First-principles data

WTiAl10 in No. 149, under uniaxial strain of -1% in the [0001] direction; DFT-PBEsol (remark: doubtful); density of states N(E) averaged over approximately EF ± 0.4 eV: 0.471 states/eV per atom
SiGe in No. 166, -0.5% biaxial strain parallel to (0001); GFN1-xTB (tight binding); V/N: 23.0 Å3/atom
MgHg3S4 in No. 38; PET-MAD-S 1.6 (machine-learned potential); V/N: 25.3 Å3/atom
Ta2Mo2O11 in No. 166, at 2 GPa; HSE03; computed minimum direct energy gap: 3.802 eV